Ca2Ir2Si2B (C2/m) | r2SCAN meta-GGA | formation energy -0.87 eV per atom